Calculated properties

Formula & Space group & Functional & Result \\
\hline
CmIr$_2$ & Fd$\bar{3}$m & DFT (r2SCAN) & bulk over shear modulus 2.44; longitudinal sound speed 4.09 km/s; transverse sound speed 2.10 km/s; mean sound speed 2.36 km/s; Debye temperature 267 K; minimum lattice thermal conductivity 0.67 W/(m K) \\
AgCrHfS$_4$ & Imma & r²SCAN shifted to the HSE06 gap & refractive index at 589 nm (along a) 3.40; refractive index at 589 nm (along b) 3.43; refractive index at 589 nm (along c) 3.27 \\
Fr$_2$YbCl$_4$ & I4/mmm & hybrid DFT (HSE06) & computed least direct gap 2.47 eV; computed band gap with spin-orbit coupling 1.84 eV; computed least direct gap with spin-orbit coupling 1.84 eV \\
V$_2$O$_3$F$_3$ & P1 & r²SCAN+U & energy above hull 13 meV/atom; density 3.46 g/cm³ \\